beryllium interstitial in amorphous Ni50Zr50, atom relaxed after insertion at the largest voids, unweighted mean over sites by PBEsol on r²SCAN geometries (remark: not checked against measurements; a learned potential made the glass; other atoms move most in some hops) => solution energy at the easiest hop's saddle (against bulk Be) 0.55 eV